## amorphous InGaZnO4 cooled from the melt at 3 K/ps, O atom (neighbours Ga at 1.88 Å (which has 4 O), In at 2.19 Å (7 O), In at 2.19 Å (6 O); 3.26 Å from the defect) at an O vacancy holding one H (charge +1; as H on metal; the missing O was bonded to 2 Ga and 1 Zn; nearest metals Ga at 1.7 Å, Zn at 1.8 Å, Ga at 2.1 Å, Zn at 3.6 Å and In at 3.6 Å)
LAK ΔSCF on r²SCAN geometries results
remark: not checked against measurements; a learned potential made the glass; includes a lasting rearrangement of the glass; without the cell's charged background, about 0.2 eV higher per unit of positive charge
ΔE_B(O 1s) with respect to the pristine-film O average: -0.50 eV

## alpha-quartz SiO2 (space group P3221), C on Si's site next to interstitial Na, charge +1, atom: O with 1 C at 1.42 Å, 1 Si at 1.67 Å and 1 Na at 2.25 Å, 1.4 Å from the defect
HSE06 ΔSCF on r²SCAN geometries results
remark: such values missed their lab check
O 1s core-electron binding energy shift (ΔCEBE) relative to the pristine lattice: 1.51 eV

## SiO2 on Si(001) (model 2), O atom (bonded to 2 Si at 1.67 to 1.68 Å with an angle of 142°; 2.9 Å from the defect's centre; 2.0 Å into the Si from the interface) at a regular Si-Si bond with added 2 H (charge 0; 1.3 Å into the Si from the interface) in a stack
PBEsol ΔSCF on HSE06 geometries results
remark: atoms' shifts narrowly missed their lab check; one small model of the interface; atoms move off their sites; the named bond stays whole, and another breaks; includes this model's interface dipole
ΔE_B(O 1s) referenced to the average line position inside the a-SiO2 layer without the defect: -1.50 eV
initial-state (IS) core-level shift ΔE_IS of O 1s, with the mean binding energy inside the defect-free amorphous SiO2 taken as zero: 0.16 eV
screening contribution to the O 1s binding-energy shift with respect to the average inside the a-SiO2 without the defect: -1.66 eV